RhLaTe in F-43m, cubic was studied in r²SCAN and r²SCAN+rVV10, where its high-frequency dielectric constant equals 14.9, its ε0 − ε∞ equals 7.23, its refractive index n equals 3.86, its birefringence equals 0.000, its reflectance in the transparent region below the gap equals 0.346 and its high-frequency polarizability α∞ equals 14.8 Å³ per formula unit. Cu2Ba2O5 in Pna2_1, orthorhombic (at T = 300 K) was studied in r2SCAN, where its frequency below which phonons contribute 50% of κL in 100 nm grains equals 44 cm-1 and its frequency below which phonons contribute 90% of κL in 100 nm grains equals 158 cm-1. Se2S in C2, monoclinic was studied in r²SCAN and r²SCAN+rVV10 (remark: signs depend on the cell's orientation), where its electronic contribution to the Pockels coefficient r61 equals -10.9 pm/V, its electronic contribution to the Pockels coefficient r12 equals -9.45 pm/V, its electronic contribution to the Pockels coefficient r22 equals 4.66 pm/V, its electronic contribution to the Pockels coefficient r43 equals -1.60 pm/V, its electronic contribution to the Pockels coefficient r63 equals -0.83 pm/V and its electronic contribution to the Pockels coefficient r32 equals -0.89 pm/V. Negative charge carriers (e⁻) in PtRb2Te2 in Immm, orthorhombic was studied in HSE06 + spin-orbit coupling, where its maximum PF/τ at 300 K equals 21 ×10¹⁰ W/(m K² s), its maximum PF/τ at 600 K equals 45 ×10¹⁰ W/(m K² s) and its maximum PF/τ at 900 K equals 65 ×10¹⁰ W/(m K² s).